Computed values

We ran TM on Sc2AsSe [R-3m] (cell parameters taken from Sc2AsS) and found that its electronic density of states near the Fermi level (within about 0.2 eV) is 0.370 states/eV per atom and its mean Fermi velocity ⟨vF⟩ is 6.345 10⁵ m/s.

When B2AsSb [P-4m2] is calculated with GGA-PBEsol, the Hill shear modulus is 101.6 GPa, the Young's modulus E in the Hill approximation is 237.8 GPa, the c11 is 266.8 GPa, the c12 is 23.71 GPa and the c13 is 67.44 GPa.

We ran GGA-PBEsol on Cs2NaIrCl6 [Fm-3m] and found that its mean electronic dielectric constant ε∞ is 3.344, its isotropically averaged refractive index n(λ → ∞) is 1.829 and its extraordinary minus ordinary refractive index is 0.000.

We ran SevenNet-0 (machine-learned potential) on Co2IrZn [P4/mmm] and found that its bulk modulus is 163 GPa.

When MnFeB2 [Amm2] is calculated with SCAN, the electronic density of states near the Fermi level (within about 0.2 eV) is 0.357 states/eV per atom, the mean Fermi velocity ⟨vF⟩ is 4.319 10⁵ m/s, the DOS spin polarization near EF is -18.89 % and the maximum local spin moment is 2.656 μB.

When Sr2BaCaMg2P2As2 [Cm] is calculated with WC, the calculated bandgap energy is 1.06 eV.

When NaTlInNbTe4 [I222] is calculated with r²SCAN (remark: without LO-TO splitting), the highest-frequency Γ mode without LO–TO splitting is 263 cm⁻¹.

When HgZn2Te3 [P3m1] (sheared by +2.4% between the [1-100] and [11-20] axes) is calculated with GGA-PBEsol, the lowest zone-center optical phonon frequency (negative if imaginary) is 22.97 cm⁻¹.

We ran r²SCAN on K3SbSe3 [R3m] (cell parameters taken from K3SbTe3) (remark: without LO-TO splitting) and found that its highest-frequency Γ mode without LO–TO splitting is 214 cm⁻¹.

We ran LDA on Ba3Be3As2PH3 [R3] and found that its heat of formation is -0.77 eV atom⁻¹.

We ran r²SCAN on MgMn2HgTe4 [Pm] (remark: not the ground state) and found that its mean bond length between the Mn site and its 4 nearest neighbours is 2.759 Å.

We ran LDA on YSH [P63/mmc] and found that its lowest zone-center optical phonon frequency (negative if imaginary) is 137.4 cm⁻¹.